DFT results

Ga₆NP₅ [Pmm2]
functional: PET-OMat-S (machine-learned potential)
formation energy from the elements: -0.4 eV per atom

ordered Sn₀.₁₂₅Ge₀.₂₅Si₀.₆₂₅ [R3m]
functional: SevenNet-l3i5 (machine-learned potential)
formation energy from the elements: 0.1 eV per atom

SnSiS2Se2 [C2]
functional: vdW-DF-cx
remark: doubtful: it includes the strain energy of another functional's geometry
formation energy from the elements: -0.5 eV per atom

GeHf₃C₃Sn [Amm2]
functional: HSE
formation energy from the elements: 0.3 eV per atom

GaAsSSe3 [P1]
functional: PET-OMat-S+D3(BJ) (machine-learned potential)
formation energy from the elements: -0.2 eV per atom

SnGe₅Se₅Te [P3m1]
functional: TPSS
remark: doubtful: it includes the strain energy of another functional's geometry
formation energy from the elements: -0.3 eV per atom

HfV₃C₂N₂ [P3m1]
functional: LDA
remark: doubtful: it includes the strain energy of another functional's geometry
formation energy from the elements: -0.8 eV per atom

TaTi2Mo9 [Immm]
functional: r²SCAN
formation energy from the elements: -0.1 eV per atom

Mg₆ZnGa [I4/mmm]
functional: SevenNet-0 (machine-learned potential)
formation energy from the elements: -0.1 eV per atom

SrIn2S4 [I422]
functional: AM05
remark: doubtful: it includes the strain energy of another functional's geometry
formation energy from the elements: -1.0 eV per atom

Y4Co4InGa [C2/m]
functional: HSE
remark: doubtful: it relaxed to a cell whose proportions differ from the given one's by over 8%
formation energy from the elements: -0.4 eV per atom

Au4SnIn [Cmmm]
functional: GGA-PBEsol
formation energy from the elements: -0.1 eV per atom